Task: estimate the optB88-vdW result for PbGe14Si in P3m1 (at 1 GPa).
Answer: mean density of states in a window of roughly ±0.4 eV centred on E$_{F}$ 0.117 states/eV per atom

Q: What does rVV10 give for NbPt4Se8Te2 in P3m1 (+2.4% biaxial strain in the (0001) plane, other dimensions held)?
A: The mean density of states in a window of roughly ±0.4 eV centred on E$_{F}$ is 0.415 states/eV per atom, the ΔE vs. the undeformed cell is 14.23 meV per atom and the average of the two in-plane principal stresses (tension taken as positive) is 3.851 GPa.